First-principles data

- AlIn$_{3}$P$_{4}$ (I$\bar{4}$2m), (101) surface plane: r2SCAN specific surface energy 1.03 J m-2
- KPb$_{4}$S$_{5}$ (C2/m), (201) surface plane: r²SCAN+rVV10 specific surface energy 0.39 J m-2
- Al$_{2}$BeN$_{4}$Si (Pmn2$_{1}$), (110) surface plane: r2SCAN specific surface energy 2.15 J m-2
- Hf3SnO8 (P-1), (010) surface: r2SCAN specific surface energy 1.51 J m-2